Q: What does r²SCAN give for tetragonal Sc₄As₂PSe in P4/mmm, No. 123?
A: The mass density is 4.569 g/cm3, the average nearest-neighbor distance is 2.713 Å, the lattice parameter a is 5.426 Å, the c is 5.427 Å, the mean bond length at the As site for 6-fold coordination is 2.713 Å and the mean bond length at the P site for 6-fold coordination is 2.713 Å.

Task: estimate the EAM (force field) result for the (11-20) surface of Mg2Au4AgAl in R-3m (6.8 Å film).
Answer: surface energy γ 0.8 J/m^2